Calculations on interstitial O near the a-HfO2/a-InGaZn4O7 interface (0.3 Å into the amorphous HfO2 from interface 2, bonded to 1 O at charge +2, bonded to 1 Hf + 1 In + 1 Zn at charge -2) with HISS (remark: one site in one model; includes a wider rearrangement of the stack; the defect moves or rebonds away from this site; not converged with the cell's size; its depth differs with its charge; the same calculation in HSE06 missed its lab check) yield a +1/0 trap level above the valence band edge of amorphous InGaZn4O7 of 2.11 eV.